Task: estimate the PBE0-D3(BJ)/SMD//B3LYP-D4 result for the aqueous cleavage of the Si-N bond of Si(NH2)2(OH)-NHSiH3 (a cluster model of silicon nitride) by HF (6 further explicit waters, etchant at 1 mol/L, associative path) (remark: this method missed its lab check).
Answer: ΔG(TS7) vs. separated reactants, Si–N bond breaking, T = 25 °C -17.7 kJ/mol and ΔG(separated reactants → product complex) at 25 °C -62.9 kJ/mol